Compound; Symmetry; System; Method; Result; expt.
monoclinic InGaSb2; #8; -; PBEsol; "lattice parameter a 6.311 Å; b 5.711 Å; unit-cell parameter c 6.240 Å; crystal density 7.214 g/cm³; average nearest-neighbor distance 2.844 Å; lattice angle β of the conventional cell 118.8 deg"; -
ZnSiO3; Cm; -; PBEsol; "lattice parameter a 11.94 Å; b 2.812 Å; unit-cell parameter c 6.217 Å; crystal density 4.723 g/cm³; average nearest-neighbor distance 1.742 Å; lattice angle β of the conventional cell 107.5 deg"; ZnSiO3 (amorphous): density 3.86 g/cm³ (glass)
tetragonal P2O2S; #139; -; PBEsol; "lattice parameter a 3.356 Å; unit-cell parameter c 10.08 Å; crystal density 3.685 g/cm³; average nearest-neighbor distance 2.146 Å"; -
monoclinic Ga7AlP3As5; #8; +3% uniaxial strain parallel to [001]; PBE; "lattice parameter a 26.12 Å; b 3.971 Å; unit-cell parameter c 7.128 Å; crystal density 4.436 g/cm³; average nearest-neighbor distance 2.433 Å; shortest As–neighbor distance in the first coordination shell 2.472 Å"; -
W3MoS7Te; -; nanosheet; r2SCAN; "lattice parameter a 3.231 Å; b 11.13 Å; average nearest-neighbor distance 2.430 Å; thickness d from the bottommost to the topmost atom 3.610 Å; shortest Mo–neighbor distance in the first coordination shell 2.401 Å; maximum first-shell bond length around molybdenum 2.421 Å"; -
trigonal ZrTaWC3; #156; -; PBEsol; "lattice parameter a 3.162 Å; unit-cell parameter c 7.750 Å; crystal density 12.18 g/cm³; average nearest-neighbor distance 2.214 Å"; -
WMoSSe3; P3m1; +2% uniaxial strain along [11-20]; PBE+D3(BJ); "lattice parameter a 3.253 Å; unit-cell parameter c 12.54 Å; crystal density 7.834 g/cm³; average nearest-neighbor distance 2.486 Å; shortest S–neighbor distance in the first coordination shell 2.408 Å; maximum first-shell bond length around sulfur 2.424 Å"; -
trigonal Al2PAs; #156; (0001) plane strained biaxially by +2.4%; PBE; "lattice parameter a 4.059 Å; unit-cell parameter c 6.445 Å; crystal density 2.888 g/cm³; average nearest-neighbor distance 2.434 Å; shortest Al–neighbor distance in the first coordination shell 2.398 Å; maximum first-shell bond length around aluminum 2.492 Å"; -
SnGe2Si3N8; Pm; -1% uniaxial strain along [001]; PBE; "lattice parameter a 7.931 Å; b 3.071 Å; unit-cell parameter c 7.989 Å; crystal density 4.488 g/cm³; average nearest-neighbor distance 1.784 Å; shortest Ge–neighbor distance in the first coordination shell 1.822 Å"; -
ZnSnO2; I4mm; -; PBE; "lattice parameter a 3.835 Å; unit-cell parameter c 8.970 Å; crystal density 5.439 g/cm³; average nearest-neighbor distance 2.114 Å"; -
tetragonal TiMoCu2; #99; -; r2SCAN; "lattice parameter a 3.159 Å; unit-cell parameter c 5.583 Å; crystal density 8.072 g/cm³; average nearest-neighbor distance 2.604 Å"; -
Ba2SrTi3O9; Amm2; -0.5% biaxial strain in the (001) plane; PBEsol; "lattice parameter a 3.915 Å; b 5.579 Å; unit-cell parameter c 16.89 Å; crystal density 5.849 g/cm³; average nearest-neighbor distance 2.067 Å; shortest O–neighbor distance in the first coordination shell 1.873 Å"; -